Ce2Co3IrB4C2 (C222) was studied in SG4, where its density of states within about 0.4 eV of the Fermi level equals 0.893 states/eV per atom and its energy of mixing from CeIr2B2C and CeCo2B2C in the I4/mmm structure equals -3.227 meV/atom.
Sc_{Mg}^{0} (next to 8 Mg and 4 Sc) in Mg5Sc4 (I4/mmm, no. 139) (27 atoms/cell) was studied in DFT (r2SCAN) (remark: doubtful: the average over energy may be far from the value at the Fermi level itself, and can even change the other way), where its density of states within about 0.4 eV of the Fermi level equals 1.004 states/eV per atom.
Pd3C (R-3c, no. 167) was studied in BEEF-vdW, where its density of states within about 0.4 eV of the Fermi level equals 0.405 states/eV per atom.
Within DFT (PBEsol), a neutral vanadium-on-Mo antisite in V2MoCr (P4/mmm, no. 123) (32 atoms/cell) is found to have a density of states within about 0.4 eV of the Fermi level of 0.957 states/eV per atom.
Within AM05, Co4LiZnGe2 (P4/mmm, no. 123) is found to have a density of states within about 0.4 eV of the Fermi level of 0.552 states/eV per atom.
Within vdW-DF, Ag_{Ti} in TiNbCo4Al2 (P-4m2, no. 115) (substitution level 1/4) is found to have a density of states within about 0.4 eV of the Fermi level of 0.793 states/eV per atom.
Ge_{Nb}^{0} in NbPtGe (P-6m2, no. 187) (36 atoms/cell) was studied in DFT-LDA, where its density of states within about 0.4 eV of the Fermi level equals 0.616 states/eV per atom.
Within DFT-LDA, LaPtCu4 (P-6m2, no. 187) is found to have a density of states within about 0.4 eV of the Fermi level of 0.472 states/eV per atom.
Zr_{Sc} (8-fold site) in Sc3NiC4 (Immm, no. 71) (substitution level 1/12) was studied in DFT (PBEsol), where its density of states within about 0.4 eV of the Fermi level equals 0.308 states/eV per atom.
A neutral Se vacancy (site 3 of 4) in TaSn2S2Se4 (P3m1) (36-atom cell) was studied in rVV10, where its density of states within about 0.4 eV of the Fermi level equals 0.342 states/eV per atom.
Within r2SCAN+D3(BJ), O_{i}^{0} in Hf3TaSe8 (P-3m1, no. 164) (36 atoms/cell) is found to have a density of states within about 0.4 eV of the Fermi level of 0.215 states/eV per atom.
La_{Zn}^{0} (site 2 of 3) in MgLa2Pt3Zn4 (P-4m2, no. 115) (30 atoms/cell) was studied in DFT (r2SCAN), where its density of states within about 0.4 eV of the Fermi level equals 0.528 states/eV per atom.
Pd9ZnBi2 (P4/mmm) was studied in HSE12, where its density of states within about 0.4 eV of the Fermi level equals 0.249 states/eV per atom.
Hf4C3Ge (P63/mmc) was studied in DFT (r2SCAN), where its density of states within about 0.4 eV of the Fermi level equals 0.199 states/eV per atom.
Within hybrid DFT (HSE06), full-Heusler HfNi2Sn (Fm-3m, no. 225) is found to have a density of states within about 0.4 eV of the Fermi level of 0.313 states/eV per atom.
V_{Al}^{0} (site 2 of 2) in Hf4Ti2Al3C3 (C2/c, no. 15) (24 atoms/cell) was studied in vdW-DF3-opt1, where its density of states within about 0.4 eV of the Fermi level equals 0.491 states/eV per atom.